Compound; Case; Functional; Remark; ⁷¹Ga NMR quadrupolar coupling parameter C_Q [MHz]
amorphous form of InGaZnO4; "Ga atom (bonded to 4 O; 2.99 Å from the defect) at interstitial H (charge +1; as a hydroxyl; nearest metals In at 2.6 Å, In at 2.7 Å, Ga at 3.0 Å, Ga at 3.0 Å and Zn at 3.4 Å)"; HSE06 on r²SCAN geometries; "such values missed their lab check; a learned potential made the glass"; -21.1
amorphous form of Ga2O3; Ga atom (bonded to 4 O at 1.81 to 1.94 Å), defect-free, quenched sample 3; LAK on r²SCAN geometries; "such values missed their lab check; a learned potential made the glass"; 22.5